Calculated properties

NbRhSb [F-43m]; r2SCAN meta-GGA; largest atomic moment 0.69 μB; magnetisation 0.19 T; size of the spin polarisation at Fermi level 85 %; lead of parallel spins over the best other order 49 meV per magnetic atom
ordered CdSe0.75S0.25 [P-43m]; HSE06 hybrid DFT; computed least direct gap 1.64 eV; computed band gap with spin-orbit coupling 1.52 eV